First-principles data

With r2SCAN+rVV10, we obtain for MoO2Cl2 adsorbed on a full inhibitor layer of butanethiol (bound by BuSH → C4H9S* + ½ H2; 7.0 per nm²) on bare Rh(111) (0.99 nm² cell) (remark: not checked against measurements; r2SCAN+rVV10's magnetism here may be an artefact) a molecular adsorption energy (negative if bound) of -0.54 eV. Calculations on H2 adsorbed on a-Ta₂O₅ (4.7 OH/nm²) bearing O-MoO₂(acac)* formed by O-H* + MoO₂(acac)2 → O-MoO₂(acac)* + Hacac (surface cell area 1.27 nm²) with ωB97M-V//r2SCAN+rVV10 (remark: not checked against measurements; one patch of a glass that a learned potential made; the precursor's own reaction is doubtful; the reference surface relaxed to a lower form; the slab has a lower form) yield a molecular adsorption energy (negative if bound) of -0.14 eV. With r2SCAN+rVV10, we obtain for H2 adsorbed on hydroxylated monoclinic ZrO2(-111), with 4.5 bridging OH per nm², carrying the product of O-H* + Ru(EtCp)(dmpd) → O-Ru(EtCp)* + Hdmpd (surface cell area 1.33 nm²) (remark: not checked against measurements; includes a rearrangement of the surface) a molecular adsorption energy (negative if bound) of -0.06 eV. Calculations on WCl5 adsorbed on TiN(111), with a full layer of O in the places of the next N, and H on one O in three (0.93 nm² cell) with RPBE//r2SCAN+rVV10 (remark: not checked against measurements; crowded by its periodic images; includes a surface proton's move; the adsorbed molecule is an ion) yield a molecular adsorption energy (negative if bound) of -0.13 eV. With optB88-vdW//r2SCAN+rVV10, we obtain for tris(dimethylamino)silane adsorbed on a full inhibitor layer of aniline (bound by aniline → C6H6N* + ½ H2; 2.7 per nm²) on clean (110) surface of tungsten (surface cell area 1.48 nm²) (remark: not checked against measurements) a molecular adsorption energy (negative if bound) of -0.99 eV. With rev-vdW-DF2//r2SCAN+rVV10, we obtain for (cyclopentadienyl)trimethoxohafnium adsorbed on a full inhibitor layer of acetic acid (bound by AcOH + OH* → C2H3O2* + H2O; 6.7 per nm²) on amorphous HfO2 with 6.7 OH per nm² (1.19 nm² cell) (remark: not checked against measurements; one patch of a glass that a learned potential made) a molecular adsorption energy (negative if bound) of -0.69 eV. Calculations on MoO2Cl2 adsorbed on a full inhibitor layer of pinacolborane (bound by HBpin → BC6H12O2* + ½ H2; 2.6 per nm²), less one molecule per cell, on clean (110) surface of molybdenum (surface cell area 1.54 nm²) with optB88-vdW//r2SCAN+rVV10 (remark: not checked against measurements) yield a molecular adsorption energy (negative if bound) of -5.29 eV. With optB88-vdW//r2SCAN+rVV10, we obtain for MoO2Cl2 adsorbed on a full inhibitor layer of pyridine (bound by pyridine → C5H4N* + ½ H2; 5.2 per nm²), less one molecule per cell, on clean c-TaN(100), distorted (surface cell area 1.54 nm²) (remark: not checked against measurements; its electronic state is in doubt; the ideal slab's distortion is peculiar to this cell) a molecular adsorption energy (negative if bound) of -3.31 eV. With optB88-vdW//r2SCAN+rVV10, we obtain for bis(cyclopentadienyl)nickel adsorbed on a full inhibitor layer of (dimethylamino)trimethylsilane (bound by SiMe3(NMe2) + H* → SiC3H9* + C2H7N; 0.7 per nm²) on methyl-terminated amorphous SiO₂ with residual OH (2.8 Si-CH₃ and 1.4 OH per nm²), a model of SiOCH (surface cell area 1.45 nm²) (remark: not checked against measurements; one patch of a glass that a learned potential made; the slab may have a lower form) a molecular adsorption energy (negative if bound) of -0.76 eV. Calculations on Mo(CO)6 adsorbed on a full inhibitor layer of octylphosphonic acid (bound by OctPO3H2 + NH2* → PC8H18O3* + NH3; 4.3 per nm²) on amorphous Si₃N₄ with 4.3×10¹⁴ cm⁻² NH₂ and 4.3×10¹⁴ cm⁻² NH (surface cell area 1.16 nm²) with ωB97M-V//r2SCAN+rVV10 (remark: not checked against measurements; one patch of a glass that a learned potential made; the slab has a lower form) yield a molecular adsorption energy (negative if bound) of -0.54 eV. Calculations on tricarbonyl(1,3-cyclohexadiene)ruthenium adsorbed on a full inhibitor layer of acetic acid (bound by AcOH → C2H3O2* + ½ H2; 6.7 per nm²), less one molecule per cell, on clean (111) surface of copper (surface cell area 1.48 nm²) with rev-vdW-DF2//r2SCAN+rVV10 (remark: not checked against measurements) yield a molecular adsorption energy (negative if bound) of -0.54 eV. Calculations on tetraisopropoxohafnium adsorbed on clean (111) surface of platinum (surface cell area 1.67 nm²) with optB88-vdW//r2SCAN+rVV10 (remark: not checked against measurements; its electronic state is in doubt) yield a molecular adsorption energy (negative if bound) of -2.58 eV. Calculations on bis(hexafluoroacetylacetonato)copper adsorbed on a full inhibitor layer of (dimethylamino)trimethylsilane (bound by SiMe3(NMe2) → SiC5H14N* + ½ H2; 1.9 per nm²) on clean (0001) surface of ruthenium (surface cell area 1.57 nm²) with optB88-vdW//r2SCAN+rVV10 (remark: not checked against measurements; the adsorbed precursor is ionized, so this holds only at about one per cell) yield a molecular adsorption energy (negative if bound) of -1.63 eV. With rev-vdW-DF2//r2SCAN+rVV10, we obtain for RuO4 adsorbed on hydroxylated h-La₂O₃(0001) with 10.0 OH nm⁻² (surface cell area 1.20 nm²) (remark: not checked against measurements; an electron probably moves on adsorption; its electronic state is in doubt; the slab has a lower form; the surface has many forms, and lower ones may exist) a molecular adsorption energy (negative if bound) of -0.83 eV. Calculations on RuO4 adsorbed on Ge(100)-(2×1), with one H on each dimer atom (1.28 nm² cell) with r2SCAN+rVV10 (remark: not checked against measurements; an electron probably moves on adsorption) yield a molecular adsorption energy (negative if bound) of -0.60 eV. Calculations on Si3H8 adsorbed on Cl-terminated Si₀.₅Ge₀.₅(100)-(2×1) (one Cl per dimer atom) (surface cell area 1.22 nm²) with HSE06-D3(BJ)//r2SCAN+rVV10 (remark: not checked against measurements; one random arrangement of the alloy) yield a molecular adsorption energy (negative if bound) of -0.43 eV.